Bi2Sn3P6 (R3m), on the lattice of Bi2Sn3As6 / GGA-PBEsol / density of states within about 0.4 eV of the Fermi level: 0.251 states/eV per atom
tetragonal Pd₃CoTi₈ (P4/mmm), under biaxial strain of +1% in the (110) plane / GGA-PBEsol / density of states within about 0.4 eV of the Fermi level: 0.827 states/eV per atom / spin polarisation near the Fermi level: -0.58 % / energy relative to the unstrained cell: 1.385 meV/atom / mean in-plane stress, positive in tension: 2.207 GPa
W3ZrS7Te (P3m1), at 1 GPa / HSE06+D3(BJ) (remark: doubtful: the average over energy may be far from the value at the Fermi level itself, and can even change the other way) / density of states within about 0.4 eV of the Fermi level: 0.106 states/eV per atom
trigonal MoW₄TaAs₆ (P3m1), +1.6% [0001] uniaxial strain, lateral dimensions fixed / r²SCAN / density of states within about 0.4 eV of the Fermi level: 1.000 states/eV per atom / energy relative to the unstrained cell: 5.098 meV/atom / uniaxial stress, positive in tension: 5.615 GPa
triclinic Au₃AgO₄ (P1̄), ordered P1̄ structure with 46% unlike-atom pairs / r²SCAN / density of states within about 0.4 eV of the Fermi level: 0.254 states/eV per atom
tetragonal ordered Hf₀.₅Ti₀.₅Sn₂Al₃ (I4̄2m) / GGA-PBEsol / density of states within about 0.4 eV of the Fermi level: 0.380 states/eV per atom
tetragonal Ga₂ZnY₃ (I4/mmm), under biaxial strain of +1.5% in the (001) plane / vdW-DF-cx / density of states within about 0.4 eV of the Fermi level: 0.618 states/eV per atom
orthorhombic VSi₂C₃ (Cmc2₁) / TM / density of states within about 0.4 eV of the Fermi level: 0.352 states/eV per atom / spin polarisation near the Fermi level: 65.18 % / largest spin moment on one atom: 0.942 μB
hexagonal AlGa₂N₂As (P6₃mc) / DFT-LDA / density of states within about 0.4 eV of the Fermi level: 0.173 states/eV per atom
trigonal ordered NbTe₀.₂₅S₁.₇₅ (P3m1), [112̄0], [0001] shear strain component = +1.12% / r2SCAN+D3(BJ) / density of states within about 0.4 eV of the Fermi level: 0.520 states/eV per atom / energy relative to the unstrained cell: 0.112 meV/atom / shear stress: 0.166 GPa
tetragonal ordered PdIrSi₀.₇₅Ge₀.₂₅ (I4mm) / HSE / density of states within about 0.4 eV of the Fermi level: 0.336 states/eV per atom
triclinic C₁₂H₈N₂Te₄ (P1̄), under biaxial strain of +2% in the (001) plane / rVV10 / density of states within about 0.4 eV of the Fermi level: 0.108 states/eV per atom / energy relative to the unstrained cell: 0.838 meV/atom / mean in-plane stress, positive in tension: 0.453 GPa
monoclinic Ru₃NbO₈ (C2/m), pressurized to 5 GPa / SCAN / density of states within about 0.4 eV of the Fermi level: 0.612 states/eV per atom
triclinic WCrZr₁₀ (P1̄), under biaxial strain of -0.8% in the (001) plane / r²SCAN / density of states within about 0.4 eV of the Fermi level: 1.271 states/eV per atom / energy relative to the unstrained cell: 1.335 meV/atom / mean in-plane stress, positive in tension: -1.337 GPa
orthorhombic NiVAs (Pnma), uniaxially strained by +1% along [100] / MGGAC / density of states within about 0.4 eV of the Fermi level: 0.594 states/eV per atom
orthorhombic HfTi₃C₃ (Cmcm) / HISS / density of states within about 0.4 eV of the Fermi level: 0.308 states/eV per atom
VSn4S10 (P-3m1) / rev-vdW-DF2 / density of states within about 0.4 eV of the Fermi level: 0.213 states/eV per atom / spin polarisation near the Fermi level: 77.97 % / largest spin moment on one atom: 1.238 μB
trigonal V₃WS₂Se₆ (P3m1) / rev-vdW-DF2 / density of states within about 0.4 eV of the Fermi level: 0.449 states/eV per atom / spin polarisation near the Fermi level: -16.38 % / largest spin moment on one atom: 0.821 μB
trigonal Al₆OsReU₄ (P3̄m1), uniaxially strained by +4.5% along [0001] / PBEsol+SOC / density of states within about 0.4 eV of the Fermi level: 1.721 states/eV per atom / largest spin moment on one atom: 1.610 μB / largest orbital moment on one atom, in size: 1.002 μB
orthorhombic SnNiLa₂ (Pnma) / DFT-LDA / density of states within about 0.4 eV of the Fermi level: 0.850 states/eV per atom
orthorhombic Ga₆Cr₆Mn (Immm) / r²SCAN (remark: doubtful) / density of states within about 0.4 eV of the Fermi level: 0.578 states/eV per atom / spin polarisation near the Fermi level: 15.82 %
WCoGe (Pnma), on the lattice of TiCoGe / AM05 / density of states within about 0.4 eV of the Fermi level: 0.752 states/eV per atom
MnAl6 (Cmcm), -2.25% uniaxial strain along [001] / GGA-PBEsol / density of states within about 0.4 eV of the Fermi level: 0.347 states/eV per atom / energy relative to the unstrained cell: 3.557 meV/atom / uniaxial stress, positive in tension: -3.400 GPa
monoclinic Ni₃Ag₄Co (Pm) / GGA-PBEsol (remark: doubtful) / density of states within about 0.4 eV of the Fermi level: 1.096 states/eV per atom / largest spin moment on one atom: 1.795 μB